AlB2-type CrB2, (11-20) in-plane biaxial strain of +2.25% by PBEsol => frequency of the lowest Γ-point optical mode (negative values denote imaginary frequencies) 385.4 cm^-1
2H-BaNiO3 by HSE06 => calculated energy band gap 3.17 eV